Computed values

We ran GGA-PBEsol on monoclinic HfTaGe2Si2 (C2, no. 5) and found that its mean distance d_avg of the 14 nearest atoms from the Hf site is 2.935 Å.